Co2CrGaO6 (R3), -0.8% biaxial strain in the (0001) plane; hybrid DFT (HSE06); onset of strong absorption (10 per μm) 2.939 eV; reflectance at 589 nm 30.18 %; refractive index at 589 nm 3.438; extinction coefficient at 589 nm 0.000; refractive index at 193 nm 2.022; extinction coefficient at 193 nm 1.254